Within r²SCAN+U, copper(II) molybdate [C2/c] is found to have a maximum local moment m_max of 0.73 μB, a volume magnetization μ_0M of 0.00 T and an energy gain of the FM state over the most stable alternative spin configuration of -8 meV per magnetic atom.
VCoP2 [P-3m1] was studied in DFT-r2SCAN, where its maximum local moment m_max equals 1.20 μB, its volume magnetization μ_0M equals 0.00 T, its abs(P(E_F)) equals 0.00 % and its energy gain of the FM state over the most stable alternative spin configuration equals -41 meV per magnetic atom.
CrGe3 [P6/mmm] was studied in DFT-r2SCAN, where its maximum local moment m_max equals 3.04 μB, its volume magnetization μ_0M equals 0.00 T, its abs(P(E_F)) equals 0.00 % and its energy gain of the FM state over the most stable alternative spin configuration equals -225 meV per magnetic atom.
Y2Co2O7 [Fd-3m] was studied in r²SCAN+U, where its maximum local moment m_max equals 1.12 μB, its volume magnetization μ_0M equals 0.00 T and its energy gain of the FM state over the most stable alternative spin configuration equals -13 meV per magnetic atom.
PdV2S4 [C2/m] was studied in DFT-r2SCAN, where its maximum local moment m_max equals 1.41 μB, its volume magnetization μ_0M equals 0.00 T, its abs(P(E_F)) equals 0.00 % and its energy gain of the FM state over the most stable alternative spin configuration equals -28 meV per magnetic atom.
NaCoTaO4 [P21/c] was studied in r²SCAN+U, where its maximum local moment m_max equals 2.60 μB, its volume magnetization μ_0M equals 0.00 T and its energy gain of the FM state over the most stable alternative spin configuration equals -1 meV per magnetic atom.
Within r²SCAN+rVV10, Y2RuO7 [P4/mbm] is found to have a maximum local moment m_max of 0.86 μB, a volume magnetization μ_0M of 0.00 T, an abs(P(E_F)) of 83 % and an energy gain of the FM state over the most stable alternative spin configuration of 15 meV per magnetic atom.
Within r²SCAN+rVV10, Tl2OsCOBr2F3 [P21/c] is found to have a maximum local moment m_max of 0.43 μB, a volume magnetization μ_0M of 0.00 T and an energy gain of the FM state over the most stable alternative spin configuration of -1 meV per magnetic atom.
AgCuPdO2 [P-1] was studied in DFT-r2SCAN, where its maximum local moment m_max equals 0.58 μB, its volume magnetization μ_0M equals 0.00 T, its abs(P(E_F)) equals 0.00 % and its energy gain of the FM state over the most stable alternative spin configuration equals -41 meV per magnetic atom.
Within r²SCAN+U, Ru2VO4F2 [Pc] is found to have a maximum local moment m_max of 1.46 μB, a volume magnetization μ_0M of 0.24 T and an energy gain of the FM state over the most stable alternative spin configuration of -39.8 meV per magnetic atom.
BiPaPuO6 [C2/m] was studied in DFT-HSE06, where its maximum local moment m_max equals 3.65 μB, its volume magnetization μ_0M equals 0.00 T and its energy gain of the FM state over the most stable alternative spin configuration equals -8 meV per magnetic atom.
Within DFT-HSE06, K13Fe17O32 [I-4] (remark: the magnetic order is undecided) is found to have a maximum local moment m_max of 3.87 μB, a volume magnetization μ_0M of 0.06 T and an energy gain of the FM state over the most stable alternative spin configuration of -349 meV per magnetic atom.
In2CrO3 [Pm] was studied in r²SCAN+U, where its maximum local moment m_max equals 2.46 μB, its volume magnetization μ_0M equals 0.00 T, its abs(P(E_F)) equals 0.00 % and its energy gain of the FM state over the most stable alternative spin configuration equals -17.5 meV per magnetic atom.
Within r²SCAN+rVV10, BeGeW2Te6 [Cm] is found to have a maximum local moment m_max of 0.42 μB, a volume magnetization μ_0M of 0.05 T, an abs(P(E_F)) of 17 % and an energy gain of the FM state over the most stable alternative spin configuration of 5 meV per magnetic atom.
Within r²SCAN+U, Li2Fe3O5 [Cmcm] is found to have a maximum local moment m_max of 3.94 μB, a volume magnetization μ_0M of 0.00 T and an energy gain of the FM state over the most stable alternative spin configuration of -135 meV per magnetic atom.
Within r²SCAN+U, Fe11O16 [R-3m] is found to have a maximum local moment m_max of 3.96 μB, a volume magnetization μ_0M of 0.55 T, an abs(P(E_F)) of 100 % and an energy gain of the FM state over the most stable alternative spin configuration of -230 meV per magnetic atom.
Within DFT-r2SCAN, BaZrNbSe5 [P-1] is found to have a maximum local moment m_max of 0.48 μB, a volume magnetization μ_0M of 0.00 T and an energy gain of the FM state over the most stable alternative spin configuration of -7 meV per magnetic atom.
Mg2CoSe3 [P2/m] was studied in r²SCAN+rVV10, where its maximum local moment m_max equals 2.27 μB, its volume magnetization μ_0M equals 0.00 T and its energy gain of the FM state over the most stable alternative spin configuration equals -106 meV per magnetic atom.
Ag2ScCl7 [C2/m] was studied in r²SCAN+rVV10, where its maximum local moment m_max equals 0.37 μB, its volume magnetization μ_0M equals 0.00 T and its energy gain of the FM state over the most stable alternative spin configuration equals -13 meV per magnetic atom.
Ca5NiPd2N2 [P4/mmm] was studied in DFT-r2SCAN (remark: the magnetic order is undecided), where its maximum local moment m_max equals 0.67 μB, its volume magnetization μ_0M equals 0.00 T, its abs(P(E_F)) equals 0.00 % and its energy gain of the FM state over the most stable alternative spin configuration equals -1 meV per magnetic atom.
MnSi2Bi [P2/m] was studied in r²SCAN+rVV10, where its maximum local moment m_max equals 2.06 μB, its volume magnetization μ_0M equals 0.00 T, its abs(P(E_F)) equals 0.00 % and its energy gain of the FM state over the most stable alternative spin configuration equals -21 meV per magnetic atom.
Within DFT-r2SCAN, Er2Mn3Si [R-3m] (remark: 4f moments left out) is found to have a maximum local moment m_max of 3.63 μB, a volume magnetization μ_0M of 0.00 T, an abs(P(E_F)) of 0.00 % and an energy gain of the FM state over the most stable alternative spin configuration of -116 meV per magnetic atom.
MnPoO3 [Pnma] was studied in r²SCAN+U, where its maximum local moment m_max equals 4.22 μB, its volume magnetization μ_0M equals 0.00 T and its energy gain of the FM state over the most stable alternative spin configuration equals -27 meV per magnetic atom.
Within DFT-r2SCAN, HfMnSn2 [I4/mmm] (remark: the magnetic order is undecided) is found to have a maximum local moment m_max of 3.96 μB, a volume magnetization μ_0M of 0.01 T, an abs(P(E_F)) of 21 % and an energy gain of the FM state over the most stable alternative spin configuration of -3 meV per magnetic atom.